First-principles data

Crystal	Symmetry	System	Functional	Result
Sr2Zn3Ga4Ge	P-4m2, No. 115	neutral O in an interstitial position, 30-atom simulation cell	r2SCAN+D3(BJ)	density of states within about 0.4 eV of the Fermi level 0.282 states/eV per atom
ScAgP2Se6	-	Se-site S in a sheet, site fraction 1/18	DFT-LDA	ionization potential 5.91 eV